Compound & Symmetry & Case & Theory & Remark & Result \\
\hline
freestanding (110)-oriented Hf$_{0.5}$Zr$_{0.5}$O$_{2}$ thin film 8 cation layers thick, cut from the ferroelectric orthorhombic Pca2_1 phase & - & polar axis: c, ordering: alternate Hf/Zr planes, surface substitution: O → 2 F, count on each face: 3 per 37 Å² cell & r2SCAN+rVV10 & not checked against measurements; it may have no barrier to the lower form; only metastable & spacing between cation layers 1 and 2 (counted from the surface, mean of both faces) 1.680 Å; spacing between cation layers 2 and 3 (counted from the surface, mean of both faces) 2.116 Å; spacing between cation layers 3 and 4 (counted from the surface, mean of both faces) 1.578 Å; spacing between cation layers 4 and 5 (counted from the surface, mean of both faces) 2.052 Å \\
wurtzite AlN(0001) thin-film capacitor with its top and bottom W(110) electrodes shorted together & - & 8 cation planes thick, bcc W strained to fit the film, abrupt single-domain model, polarized from bottom to top, with one N moved from the film's outermost layer into the electrode at the top interface, one per 42 Å², neutral cell, planes counted from the interface that the polarization points away from & r2SCAN+rVV10 & not checked against measurements & mean cation Bader charge in cation plane 1 2.39 e; mean cation Bader charge in cation plane 2 2.40 e; mean cation Bader charge in cation plane 3 2.40 e; mean cation Bader charge in cation plane 4 2.40 e; mean cation Bader charge in cation plane 5 2.40 e; mean cation Bader charge in cation plane 6 2.40 e \\
Zn and V co-doped wurtzite AlN (16.7% and 8.33% of cation sites, respectively) & - & 0 GPa, Al$_{36}$Zn$_{8}$V$_{4}$N$_{48}$ quasirandom supercell, single configuration & DFT-LDA & the gap is narrow, which makes responses unsure & static permittivity perpendicular to c (at fixed strain) 10.19; static permittivity along c (at fixed strain) 12.22 \\
initially clean Al(111) after adsorption of 4.8 N atoms per nm² & - & reaction 1/2 N2(g) → N(surface), 0.83 nm^2 surface supercell & rev-vdW-DF2//r2SCAN+rVV10 & r2SCAN+rVV10 missed its lab check; a rebuilt layer, which a real surface needn't reach & mean reaction energy (from zero up to this coverage) -1.59 eV; mean reaction energy (from 3.6 per nm² up to this coverage) -1.69 eV \\
Si(100)-(2×1), with one H on each dimer atom & - & reaction Si-H* + SiCl4 → Si-Cl* + SiHCl3, 1.18 nm² cell, gas at 10 Pa & transition-state theory on optB88-vdW//r2SCAN+rVV10 & r2SCAN+rVV10 missed its lab check on sticking probabilities & log10 of the net rate per site in s⁻¹, ignoring competing reactions (150 °C) -14.0; log10 of the net rate per site in s⁻¹, ignoring competing reactions (250 °C) -11.3; log10 of the net rate per site in s⁻¹, ignoring competing reactions (350 °C) -9.4; log10 of the net rate per site in s⁻¹, ignoring competing reactions (450 °C) -8.0 \\
alpha-MoSi$_{2}$ & #139 & point defect Zn$_{\mathrm{Mo}}$ & r²SCAN & not checked against measurements & relaxation volume 3.4 Å³; slope of the formation energy with tensile biaxial strain in the (001) plane -137 meV/%; slope of the formation energy with tensile strain under uniaxial stress along [100] -52 meV/% \\
defect-free O site near the all-amorphous interface of Al$_{2}$O$_{3}$ on InGa$_{3}$Zn$_{2}$O$_{8}$ & - & 1.2 Å into the amorphous Al2O3 from interface 2, total charge +1, reaction: O-H → H on another O, sought towards the channel's middle & HSE06 + transition-state theory with a kT/h prefactor & one path at one site in one model; the products have a lower arrangement; not checked against measurements & log10 of the zero-point-corrected reverse rate per second (at 125 °C) -1.6; log10 of the zero-point-corrected reverse rate per second (at 400 °C) 4.6 \\
m-HfO$_{2}$ & - & H$_{\mathrm{i}}$-F$_{\mathrm{O}}$ associate, net charge -1, electron spin 1/2, host O site with 3 bonds to Hf averaging 2.08 Å, symmetry close to C1 & HSE & this charge is never the stable one & net spin on all the F atoms 0.01 electrons; net spin on all the H atoms 0.00 electrons; net spin on all the Hf atoms 0.63 electrons; net spin on all the O atoms 0.36 electrons \\
pristine W(110) & - & bis(ethylbenzene)molybdenum adsorbed on a full inhibitor layer of acetylacetone (enol) (bound by Hacac → C5H7O2* + ½ H2; 2.7 per nm²), in-plane cell area 1.48 nm², pressure of the gas 10 Pa & transition-state theory on optB88-vdW//r2SCAN+rVV10 & not checked against measurements; with estimated vibrations & log10 of the equilibrium fractional coverage by the intact molecule, ignoring reactions (250 °C) -6.4 \\
Be-substituted wurtzite ZnO (8.33% cation-site substitution) & - & (0001) film, equibiaxial strain +2%, one SQS realization, cell contents Zn$_{44}$Be$_{4}$O$_{48}$ & r2SCAN+rVV10 & not checked against measurements & longitudinal sound speed along c at open circuit 6.33 km/s \\
anatase TiO2 with 2 Ga for Ti and 2 interstitial H in 8 formula units & - & lowest arrangement found, stress-free, space group P21, the ideal anatase cell's axes a ≤ b & DFT-LDA & not checked against measurements; includes local shifts around the defects & mean polar displacement of Ti along a 0.017 Å; mean polar displacement of Ti along b 0.017 Å; mean polar displacement of Ti along c 0.000 Å; ionic polarization from formal charges 3.2 μC/cm² \\
the gas-phase reaction SeHCl → SeH + Cl & - & - & a collision-limit estimate on CCSD(T)//PBE0-D3(BJ) & not checked against measurements & log10 of an upper bound on the high-pressure rate constant in s⁻¹ (200 °C) -10.9; log10 of an upper bound on the high-pressure rate constant in s⁻¹ (300 °C) -6.3; log10 of an upper bound on the high-pressure rate constant in s⁻¹ (400 °C) -3.1 \\
amorphous In-Ga-Zn oxide (In:Ga:Zn = 1:1:2) & - & O atom (bonded to 2 In and 2 Zn at 2.01 to 2.31 Å), defect-free, quenched sample 4 & r2SCAN with semicore states & such values missed their lab check; a learned potential made the glass; the sign means little, as η is near 1 & quadrupole coupling C_Q of ¹⁷O -3.00 MHz \\
a-InGaZnO (In:Ga:Zn = 4:1:1) & - & Ga atom (bonded to 4 O at 1.83 to 1.98 Å), pristine structure from quench run 4 & LAK on r2SCAN geometries & such values missed their lab check; a learned potential made the glass & quadrupole coupling C_Q of ⁷¹Ga -25.1 MHz \\
NaBa$_{2}$O & #67 & r2SCAN-relaxed structure, a < c < b & r2SCAN+SOC & without dispersion, so weakly bound layers or chains may lie too far apart & ballistic conductance per area (across the (111) plane) 0.188 ×10¹⁵ S/m² \\
InGaZnO$_{4}$ (amorphous) & - & In atom (bonded to 5 O; 2.20 Å from the defect) at an O vacancy (charge +2; the missing O was bonded to 2 In and 2 Zn; nearest metals Zn at 2.0 Å, In at 2.2 Å, In at 2.5 Å, Zn at 2.6 Å and Ga at 3.1 Å) & HSE06 on r2SCAN geometries & such values missed their lab check, which had only other elements; a learned potential made the glass; includes a lasting rearrangement of the glass & quadrupole coupling C_Q of ¹¹⁵In 283 MHz \\